Calculated properties

cadmium metavanadate (P3̄1m) was studied in DFT-PBEsol (remark: doubtful), where its electron effective mass m* equals 5.01 m₀.
Ga₆AlInAs₇Sb (Cm) was studied in DFT-PBEsol (remark: doubtful: the gap is so narrow that the bands may be inverted), where its electron effective mass m* equals 0.03 m₀.
Within r2SCAN+D3(BJ), MgCu2F12 (P-4m2) (at 1 GPa) (remark: doubtful) is found to have an electron effective mass m* of 0.77 m₀.
MgZnMo₂N₄ (P3̄m1) (uniaxially strained by -1.2% along [0001]) was studied in DFT-PBEsol, where its electron effective mass m* equals 0.75 m₀.